DFT results

ZrPd3 (100) surface (I4/mmm, #139), 7.9 Å thick | HSE06 hybrid DFT (remark: doubtful: it includes the strain energy of another functional's geometry) | surface energy σ 1.88 J/m2
W2SeTe3, vanadium replacing W (next to 2 Se and 4 Te) in a sheet, 1-in-12 replacement | DFT (PBEsol) | theoretical largest energy gap near the Fermi level 1.123 eV | theoretical energy gap between occupied and unoccupied states 0.000 eV
Ba3WO6 (R-3, #148) | DFT (PBEsol) | E_f -2.76 eV/atom
In5Al3Sb8 (Amm2, #38), Te(Sb) (site 4 of 6), 1-in-16 replacement | rev-vdW-DF2 | theoretical energy gap between occupied and unoccupied states 0.000 eV